First-principles data

r²SCAN+rVV10 run on C4O4N4Cl2 (P21/c, monoclinic) finished: electrons per atom (filled shells, Cl 3p) = 4.9, band centre from the valence band top (filled shells, Cl 3p) = -3.69 eV
r²SCAN+rVV10 run on C14H10Ag2N2O9 (C2/c) finished: electrons per atom (filled shells, N 2p) = 1.8, band centre from the valence band top (filled shells, N 2p) = -7.78 eV, electrons per atom (filled shells, H 1s) = 0.6, band centre from the valence band top (filled shells, H 1s) = -6.00 eV
DFT-r2SCAN run on Pd2ScLaGe2 (P-3m1, trigonal) finished: electrons per atom (filled shells, La 5d) = 2.0, band centre from the Fermi level (filled shells, La 5d) = -2.19 eV, electrons per atom (filled shells, La 4f) = 0.2, band centre from the Fermi level (filled shells, La 4f) = -1.52 eV, electrons per atom (filled shells, Sc 3d) = 1.8, band centre from the Fermi level (filled shells, Sc 3d) = -2.30 eV
DFT-r2SCAN run on Al2PtRhLa (P4/nmm, tetragonal) finished: electrons per atom (filled shells, La 5d) = 2.0, band centre from the Fermi level (filled shells, La 5d) = -2.74 eV, electrons per atom (filled shells, La 4f) = 0.2, band centre from the Fermi level (filled shells, La 4f) = -2.09 eV, electrons per atom (filled shells, Rh 4d) = 8.5, band centre from the Fermi level (filled shells, Rh 4d) = -2.76 eV
r²SCAN+rVV10 run on C11H11BrO2 (P-1) finished: electrons per atom (filled shells, Br 4p) = 5.1, band centre from the valence band top (filled shells, Br 4p) = -1.83 eV
r²SCAN+rVV10 run on Tl2AtBr (R-3m) finished: electrons per atom (filled shells, Tl 6s) = 2.0, band centre from the valence band top (filled shells, Tl 6s) = -4.29 eV, electrons per atom (filled shells, Tl 6p) = 0.9, electrons per atom (filled shells, At 6p) = 5.2, band centre from the valence band top (filled shells, At 6p) = -1.47 eV, electrons per atom (filled shells, Br 4p) = 5.4
r²SCAN+rVV10 run on SrMnGaP (P4/nmm) finished: electrons per atom (filled shells, P 3p) = 4.5, band centre from the Fermi level (filled shells, P 3p) = -3.95 eV
r²SCAN+rVV10 run on GaTaOBr4 (C2) finished: electrons per atom (filled shells, O 2p) = 4.8, band centre from the valence band top (filled shells, O 2p) = -4.04 eV, electrons per atom (filled shells, Br 4p) = 5.2, band centre from the valence band top (filled shells, Br 4p) = -2.37 eV